Computed values

MgNi6Si6 (space group P6/mmm), r2SCAN structure
functional: LAK + Boltzmann transport with a constant relaxation time
remark: the same calculation in r2SCAN missed its lab check on Hall coefficients for a constant mean free path; a component's sign depends on the scattering that is assumed; so anisotropic that a polycrystal's value can lie far from the mean
ordinary low-field Hall coefficient RH for B ∥ a at 295 K (negative for electrons): -1.51 ×10⁻¹⁰ m³/C
RH (ordinary, B → 0, B ∥ c, T = 295 K, negative if electron-like): 1.02 ×10⁻¹⁰ m³/C
ordinary RH at 295 K (low-field limit, directional average, negative if electron-like): -0.665 ×10⁻¹⁰ m³/C